rev-vdW-DF2 gives Mo(N(CH3)2)4 adsorbed on Si-terminated tetragonal MoSi2(112) precovered with 3.6 N(CH3)2 per nm² (in-plane cell area 1.65 nm²) (remark: this method missed its lab check on clean surfaces) an energy of adsorption (negative = exothermic) of -0.73 eV.
RPBE gives chlorine at the Σ5 (001) twist grain boundary in face-centered cubic copper (0.64 nm² per solute atom) (remark: only its sign in r2SCAN was checked against measurements) a change in Griffith work of interfacial separation per solute atom (Rice-Wang, negative if embrittling), solute at the energetically preferred site on either fracture surface of -2.77 eV.
r2SCAN ΔSCF on r2SCAN+rVV10 geometries gives a surface Ir atom (bonded to 9 Ir, and to Mo of the adsorbate; level with the adsorbate-free surface's top heavy atom; one of 2 alike) beside reacted Mo(CO)6 (split into C4MoO4 (on Ir) and 2 × CO (on Ir)) on bare Ir(111) surface (coverage = 0.98/nm2) (remark: its lab check passed, but had no case like this; other products may be lower) a BE(Ir 4f7/2) relative to the Fermi edge with single-line experimental calibration of 60.38 eV, a ΔBE(Ir 4f7/2) vs. the substrate peak of -0.43 eV, an Ir 4f7/2 core-level shift excluding final-state screening, relative to the same line of the substrate of -0.45 eV and an Ir 4f7/2 final-state shift vs. the substrate line of 0.02 eV.
detailed balance with unit sticking on r2SCAN+rVV10//rev-vdW-DF2 gives Ru(CH3)Cp(CO)2 adsorbed on Ru(0001) (remark: the same calculation in rev-vdW-DF2 missed its lab check on binding energies) a base-10 logarithm of the desorption rate constant in s⁻¹ at 200 °C of -16.3, a base-10 logarithm of the desorption rate constant in s⁻¹ at 300 °C of -10.1 and a base-10 logarithm of the desorption rate constant in s⁻¹ at 400 °C of -5.8.
PBEsol + Boltzmann transport with a constant mean free path gives monoclinic W₂NiP₃ [C2/m, monoclinic] (r2SCAN-optimized geometry with lattice parameters b < c < a) (remark: the same calculation in r2SCAN missed its lab check) a nH(295 K) from the magnitude of the mean Hall coefficient of 7.46 ×10²² cm⁻³ and a Hall mobility per nm of mean free path at 295 K of 0.390 cm²/Vs.
r²SCAN gives a Zn atom (neighbours O at 1.85, 1.89 and 1.90 Å; nearest metal Ga at 2.88 Å; 2.46 Å from the defect) at an O vacancy (charge +2; the missing O was bonded to 1 In, 1 Ga and 1 Zn; nearest metals In at 2.4 Å, Zn at 2.5 Å, Ga at 3.0 Å, Ga at 3.4 Å and Zn at 3.8 Å) in amorphous InGaZnO₄ with a low mass density of 4.75 g cm⁻³ (remark: not checked against measurements; a learned potential made the glass; includes a lasting rearrangement of the glass; without the cell's charged background, about 0.2 eV higher per unit of positive charge; with the core hole its sign may differ) a Zn 1s binding energy shift without final-state effects, relative to the Zn average in the defect-free film of 0.10 eV and an initial-state Zn 1s core-level binding energy shift relative to the same atom in the defect-free structure of 0.62 eV.
transition-state theory on r2SCAN+rVV10 (no better than guessing on published processes) predicts that the initial uptake of bis(ethylbenzene)molybdenum after the inhibitor pyridine (100 Pa; a layer with a one-molecule gap in each cell wherever it stays) on bare TiN(100) surface versus an amorphous SiO₂ surface with 4.1 OH per nm² (precursor partial pressure 10 Pa) (remark: this method missed its lab check on sticking probabilities; first steps on ideal surfaces, not a film's selectivity; one patch of a glass that a learned potential made; the limits are for a further step that takes 1 s or no time; the slab has a lower form; this approach missed its lab check on selectivity; uptake on SiO2 is rough; uptake on TiN(100) is rough) has a lower bound on log₁₀(r_TiN(100)/r_SiO₂) at 150 °C of -16.4, a lower bound on log₁₀(r_TiN(100)/r_SiO₂) at 250 °C of -13.3, a lower bound on log₁₀(r_TiN(100)/r_SiO₂) at 350 °C of -11.1, an upper estimate of the log10 relative uptake rate, TiN (100) versus SiO₂, at 150 °C of -14.9, an upper estimate of the log10 relative uptake rate, TiN (100) versus SiO₂, at 250 °C of -9.4 and an upper estimate of the log10 relative uptake rate, TiN (100) versus SiO₂, at 350 °C of -5.7.
transition-state theory on r2SCAN+rVV10 gives the reaction Si-O + H2O → Si-OH + H-O of one molecule with one Si-O bond in amorphous Hf2Si2O5N2 (at one 1.64 Å bond picked for a low transition state, with the attacked Si bonded to 3 O and 1 N, and the leaving O to 1 Si and 2 Hf at angles of 90° and 138° to the bond) (remark: not checked against measurements; a learned potential made the glass; other bonds change too; the search is unsure in glasses with a metal; the attacked bond doesn't fully break; no tunnelling or back reaction) a log₁₀ k_eff (effective rate per bond in s⁻¹, equilibrium with 1 bar gas, 400 °C) of 6.1 and a log₁₀ k_eff (effective rate per bond in s⁻¹, equilibrium with 1 bar gas, 900 °C) of 5.7.
ωB97M-V//ωB97X-D3(BJ) predicts that the gas-phase dissociation ZrCl2(OMe)2⁺ → ZrCl2(OMe) + OCH3⁺ (rearranged) (remark: not checked against measurements) has a reaction energy for dissociation at 0 K of 2.07 eV.
PBEsol gives perovskite KTaO3 ((001) film at -2% biaxial strain, space group P4mm) (remark: not checked against measurements) a lowest non-acoustic phonon frequency at the gamma point (20-atom cell, LO-TO splitting omitted) of 86 cm⁻¹ and a maximum optical phonon frequency at Γ (20-atom cell, LO–TO splitting neglected) of 972 cm⁻¹.
scalar-relativistic r2SCAN gives a single gas-phase pair of neutral Se and Cd atoms (lowest-lying state found, taken as positive with the positive pole at Cd) a net electric dipole at a pair distance of 1.3 Å of 1.62 D, a net electric dipole at a pair distance of 1.4 Å of 2.12 D, a net electric dipole at a pair distance of 1.5 Å of 2.60 D, a net electric dipole at a pair distance of 1.6 Å of 3.07 D, a net electric dipole at a pair distance of 1.8 Å of 3.93 D and a net electric dipole at a pair distance of 2 Å of 4.67 D.
RPBE//rev-vdW-DF2 gives the reaction SiCl2F* → SiClF* + Cl* on Ru/Si-terminated CsCl-type RuSi(110) (remark: the saddle is mainly another motion than the bond's breaking) a forward activation barrier from the adsorbed reactant of 0.91 eV.
HSE06 on r2SCAN geometries gives an H atom (neighbours Ga at 1.84 Å (which has 4 O), In at 2.01 Å (5 O); nearest O at 2.39 and 2.40 Å) at interstitial H (charge 0; as H on metal; nearest metals Ga at 1.8 Å, In at 2.0 Å, Zn at 2.4 Å, In at 2.5 Å and Ga at 2.8 Å) in amorphous indium gallium zinc oxide with an atomic ratio of In:Ga:Zn = 3:2:1 (remark: a learned potential made the glass; the structure isn't a minimum in HSE06; this form is never the stable one in HSE06) a ¹H Fermi contact hyperfine coupling of 430 MHz, an A_min(¹H) (hyperfine principal value of smallest magnitude) of 429 MHz, an A_mid(¹H) (hyperfine principal value of intermediate magnitude) of 429 MHz and a principal value of A(¹H) with the largest magnitude of 433 MHz.
optB88-vdW//rev-vdW-DF2 gives the reaction C2H4* → 2 CH2* on Si-terminated ZrSi2(021) (axes c < a < b) (remark: the same calculation in rev-vdW-DF2 missed its lab check) a forward activation barrier from the adsorbed reactant of 0.70 eV and a saddle-point energy with respect to the gaseous reactant of -0.48 eV.
harmonic transition-state theory on RPBE//rev-vdW-DF2 gives the reaction SiH3I* → SiH3* + I* on Si-terminated CoSi2(111) a log10 of the reverse rate coefficient in s⁻¹ per surface site at 300 °C, for unit coverages of the reacting species of -2.1 and a log10 of the reactive sticking coefficient at 300 °C of -11.7.
ωB97X-D3(BJ) predicts that the transition state of the gas-phase silylation Ta((CH3)3CN)(N(CH3)2)3 + Si2H6 → Ta((CH3)3CN)(N(CH3)2)2(SiH3) + SiH3N(CH3)2 (singlet path) has an interatomic distance R(Si-N) of the incipient bond of 1.87 angstrom and a Mayer's bond order for the nascent silicon-nitrogen bond of 0.75.